DFT results

r2SCAN+U predicts that Mg3CoO4 (Cmmm) (at 600 K) has a cubic anharmonicity of the forces at classical thermal amplitudes as a percentage of the harmonic term of 19, a four-phonon scattering as a percentage of all scattering of heat-carrying phonons of 14 and an off-diagonal contribution to lattice thermal conductivity in percent of 7.
DFT-r2SCAN predicts that O$_5$TaV (P4/n) (temp. 300 K) has a cubic anharmonicity of the forces at classical thermal amplitudes as a percentage of the harmonic term of 14, a four-phonon scattering as a percentage of all scattering of heat-carrying phonons of 10 and an off-diagonal contribution to lattice thermal conductivity in percent of 7.
DFT-r2SCAN predicts that ordered Sc$_{0.125}$Al$_{0.875}$N (Cm) (temp. 600 K) has a cubic anharmonicity of the forces at classical thermal amplitudes as a percentage of the harmonic term of 17 and a four-phonon scattering as a percentage of all scattering of heat-carrying phonons of 5.
DFT-r2SCAN predicts that KO$_2$Y (R$\bar{3}$m) (temp. 600 K) has a cubic anharmonicity of the forces at classical thermal amplitudes as a percentage of the harmonic term of 25, a four-phonon scattering as a percentage of all scattering of heat-carrying phonons of 15 and an off-diagonal contribution to lattice thermal conductivity in percent of 6.